orthorhombic CaCuIn2 (space group Cmcm), under 2 GPa pressure by hybrid DFT (HSE06) => electronic density of states near the Fermi level (within about 0.2 eV) 0.260 states/eV per atom
Ag2GeTeO6 (space group R3) by DFT (r2SCAN) => direction-averaged hole mass mh (harmonic mean) 1.666 m0
rhombohedral CaAgSeBr (space group R-3m) by r2SCAN-L => effective mass of electrons 0.37 m0
Zr2O (space group P-3m1) by PET-OMAD-S (machine-learned potential) => elastic constant C44 82.48 GPa, Poisson's ratio (Voigt–Reuss–Hill average) 0.285, vL (polycrystal) 6.152 km s⁻¹, transverse acoustic velocity vT in polycrystalline form 3.373 km s⁻¹, Debye temperature from elastic constants 448.5 K
rhombohedral Cd4BeTe5 (space group R3m), ε_[0001] = +2%, uniaxial by DFT-PBEsol (remark: doubtful) => average high-frequency dielectric constant 8.751, direction-averaged n(0) 2.958
tetragonal MgHfCu2 (space group P4/mmm) by DFT-PBEsol => lowest zone-center optical phonon frequency (negative if imaginary) 133.4 cm^-1, phonon-limited basal-plane resistivity at 300 K 23.05 micro-ohm cm, e-ph resistivity at 300 K (I ∥ c) 20.17 micro-ohm cm, electron-phonon coupling constant λ 0.561, conduction-electron mean free path at 300 K 5.425 nm
Mo2AuC (space group P63/mmc) by HISS => atomic volume 13.6 A^3/atom
Ti2PtAl3 (space group P3m1) by DFT (r2SCAN) => electronic density of states near the Fermi level (within about 0.2 eV) 0.543 states/eV per atom